Calculated properties

Formula, Case, Functional, Remark, Result
"initially bare α-Al2O3(0001), after adsorbing 7.3 HBr per nm²", "reaction HBr(g) → HBr(surface, split or whole), 1.37 nm² cell", r2SCAN+rVV10, "not checked against measurements; a rebuilt layer, which a real surface needn't reach", "avg. reaction energy, initial coverage 5.1 nm⁻², final coverage as stated -0.34 eV"
initially unpassivated rhodium (111) surface with fluorine adsorbed to an areal density of 4.0 atoms/nm², "reaction F(g) → F(surface), 0.75 nm^2 surface supercell", RPBE//r2SCAN+rVV10, r2SCAN+rVV10 missed its lab check; r2SCAN+rVV10's magnetism here may be an artefact, average ΔE of reaction over the coverage range from zero to the present coverage -3.20 eV